Computed values

crystal  case  theory  remark  mean formation energy per adsorbate (7.6 per nm², against CH4(g) and H2(g)) [eV]
CH2CHCH2 adlayer on the Ni-terminated δ-Ni2Si(100) surface (lattice parameters b < a < c)  lateral cell area: 1.05 nm²  optB88-vdW//rev-vdW-DF2  not checked against measurements; a forced packing, past saturation  3.27